DFT results

amorphous SiO_x network with stoichiometry x = 1.75 (represented by Si40O70), reaction Si-O + HF → Si-F + H-O of one molecule with one Si-O bond, one site chosen for a low-lying TS, d(Si–O) = 1.63 Å, ∠Si–O–Si = 119°, 4 O on the attacked Si, 2 Si on the leaving O by r2SCAN+rVV10 (remark: this method missed its lab check on reaction energies; the glass is a bond-switching model; the attacked bond doesn't fully break) -> free energy of reaction (each gas at 1 bar, 25 °C) 0.40 eV, free energy of reaction (each gas at 1 bar, 400 °C) 0.97 eV, free energy of reaction (each gas at 1 bar, 900 °C) 1.72 eV
the gas-phase dissociative ionization e⁻ + SbBr3 → SbBr2⁺ + Br + 2 e⁻ by PBE0-D3(BJ)//ωB97X-D3(BJ) (remark: not checked against measurements) -> thermochemical threshold energy at 0 K 10.87 eV
alpha-quartz silicon dioxide (P3221, #154), substitutional As impurity at the Si site next to a substitutional B impurity at the Si site (As_{Si}–B_{Si}), charge 0, C1 symmetry, local vibrational mode: the highest of 3, in a phonon gap by r2SCAN (remark: its lab check passed, but had no case like this; the structure may be metastable in r2SCAN) -> isotope shift of the harmonic wavenumber (¹⁰B in place of ¹¹B at the defect's B) 13.7 cm-1, isotope shift of the harmonic wavenumber (¹⁸O in place of ¹⁶O at an O 1.73 Å from the defect's B) -3.1 cm-1
SiO2/Si(110), Si atom (bonded to 4 Si at 2.35 to 2.44 Å; 1.4 Å from the defect's centre; 0.8 Å into the Si from the interface) at an O vacancy (charge 0; 0.2 Å into the amorphous SiO2 from the interface) in a stack by HSE06 ΔSCF (remark: atoms' shifts narrowly missed their lab check; one small model of the interface; the frozen core made Si's shifts 12% too large in test molecules) -> core-level Si 2p binding-energy shift (relative to the same atom without the defect) -0.75 eV
Si3N4 on the polar faces of GaN, N atom (bonded to 1 H at 1.03 Å, 2 Si at 1.83 to 1.88 Å and 1 Ga at 1.99 Å; 3.0 Å from the defect's centre; 1.0 Å into the amorphous Si3N4 from the interface at the Ga face (0001) of GaN) at an N vacancy (charge -1; 3.7 Å into the amorphous Si3N4 from the interface at the Ga face (0001) of GaN) in a stack by HSE06 ΔSCF (remark: atoms' shifts narrowly missed their lab check; one small model of the interface; includes a wider rearrangement of the stack; atoms move off their sites) -> core-level N 1s binding-energy shift (relative to the same atom without the defect) -0.55 eV
Si(110), with one H on each top Si atom, then modified (added H: 4.8 per nm²), recoil ejection of SiH3 from the surface, T = 0 K, supercell area 1.25 nm², outward normal recoil of the whole SiH3 species, with its Si atom 0.97 Å deeper than the topmost atom and 1 Si–Si bond to the surface by PBEsol on r2SCAN geometries (remark: the same calculation in r2SCAN missed its lab check on differences between elements' cohesive energies) -> frozen-atom removal energy (to take neutral SiH3 far away with every atom frozen) 3.05 eV
C–Ar pair (neutral atoms, isolated), lowest-lying state found, taken as positive with the positive pole at Ar by scalar-relativistic r2SCAN -> dipole moment (0.35 Å apart) -4.70 D, dipole moment (0.4 Å apart) -4.60 D, dipole moment (0.45 Å apart) -4.52 D, dipole moment (0.5 Å apart) -4.44 D, dipole moment (0.6 Å apart) -2.03 D, dipole moment (0.7 Å apart) 1.55 D
otherwise H-terminated 4H-SiC(0001) with bilayer steps, reaction SiH2(g) → SiH2* (addition to dangling bonds; one Si atom bonds to the bare site) at a bare C atom at a step's edge, H adsorbed on a neighbouring C atom, 2.62 nm² slab cell by r2SCAN+rVV10 -> length of the new Si-C bond in the product 1.89 Å